{"formula": "RhScTe", "sg": "F-43m", "xc": "OFR2", "volume [Å³ per atom]": 20.3}
{"formula": "Nb2Si2Ti", "sg": "P4/mbm", "xc": "r2SCAN-L", "volume [Å³ per atom]": 15.5}
{"formula": "CsHgKTe", "sg": "F-43m", "xc": "HSE", "volume [Å³ per atom]": 42.1}
{"formula": "Al2AsP", "sg": "P-4m2", "case": "+2.4% uniaxial strain along [001]", "xc": "GFN1-xTB (tight binding)", "volume [Å³ per atom]": 21.6}
{"formula": "AsHSr", "sg": "P2_1/m", "case": "+1.6% biaxial strain in the (010) plane", "xc": "LAK", "volume [Å³ per atom]": 23.6}
{"formula": "F2SSr2", "sg": "P-3m1", "xc": "PET-MAD-S 1.6+D3(BJ) (machine-learned potential)", "volume [Å³ per atom]": 20.5}
{"formula": "Ga2N4SnZn", "sg": "I-4", "xc": "PET-OMAD-S+D3(BJ) (machine-learned potential)", "volume [Å³ per atom]": 12.1}
{"formula": "HfTiMoAg", "sg": "P4mm", "xc": "HSE", "volume [Å³ per atom]": 17.8}
{"formula": "Na2Cu2SeTe", "sg": "P-6m2", "xc": "OFR2", "volume [Å³ per atom]": 21.2}
{"formula": "Fe4MgY", "sg": "F-43m", "xc": "HSE", "volume [Å³ per atom]": 16.8}
{"formula": "Au4ZrS4", "sg": "I-42m", "xc": "DFT-LDA", "volume [Å³ per atom]": 21.2}
{"formula": "Co2Si2Y", "sg": "I4/mmm", "xc": "HSE", "volume [Å³ per atom]": 14.3}
{"formula": "MnCoNiIn", "sg": "F-43m", "xc": "r²SCAN", "volume [Å³ per atom]": 13.6}
{"formula": "O6RuSrTe", "sg": "P312", "case": "at 20 GPa", "xc": "GGA-PBEsol", "volume [Å³ per atom]": 12.0}
{"formula": "BaOSeZn", "sg": "P6_3mc", "xc": "GGA-PBEsol", "volume [Å³ per atom]": 22.3}
{"formula": "Mg3O4Zn", "sg": "Pmmm", "case": "at 4 GPa", "xc": "BLYP", "volume [Å³ per atom]": 9.8}